orthorhombic Tm₅Al₂Sb in Fmmm by DFT-r2SCAN (remark: 4f moments left out) → largest atomic moment 0.12 μB, magnetisation 0.05 T, size of the spin polarisation at Fermi level 5 %
hexagonal Li₃N in P6/mmm by DFT-r2SCAN → density 1.33 g/cm³, energy above competing phases -252 meV/atom, cohesive energy 2.83 eV/atom [experiment: density = 1.28 g/cm³]
tetragonal BaPd₂Pb₂ in I4/mmm by DFT-r2SCAN → magnetic moment 0.00 μB/atom
cubic HoIn in Pm-3m by DFT-r2SCAN → density 9.00 g/cm³, energy above competing phases 9 meV/atom, states at Fermi level 0.46 per eV per atom